Calculated properties

cubic Fe₁₄CoPd (Pm3̄m, cubic) / EAM (force field) / shear modulus (Hill average) 77.02 GPa / Young's modulus (Hill average) 201.6 GPa / highest zone-centre vibration of the computed cell 313.7 cm⁻¹ / energy of mixing from Fe7Co and Fe7Pd in the Im-3m structure -2.869 meV/atom / Poisson's ratio (Hill average) 0.309 / longitudinal speed of sound in a polycrystal 5.785 km/s
NiCu5 (C2/m), (010) surface, 15.1 Å film / r²SCAN (remark: doubtful: it includes the strain energy of another functional's geometry) / surface energy 1.9 J/m²
TiCoCu2 (Pmmm), (110) surface, 4.3 Å film / DFT-LDA (remark: doubtful) / net magnetic moment 0.1 μB per atom
monoclinic TiW (P2₁/m, monoclinic), (100) surface plane, 10.9 Å film / DFT-LDA (remark: doubtful: it includes the strain energy of another functional's geometry) / surface energy 2.8 J/m²
monoclinic ordered Al₀.₅In₀.₅P₀.₅As₀.₅ (Pm, monoclinic) / r²SCAN / computed band gap 1.4 eV
orthorhombic FeTeSe (Pmn2₁, orthorhombic) / HSEsol / computed band gap 1.3 eV
B1 aluminium nitride, (001) surface plane, 6.1 Å film / DFT-LDA / electron affinity 1.6 eV [expt.: AlN (phase not stated): electron affinity 1.9 eV (clean surface, approximate)]
triclinic ordered Al₁.₂₅In₀.₇₅O₃ (P1, triclinic) / GGA-PBEsol / mean distance from Al to its 6 nearest neighbours 1.944 Å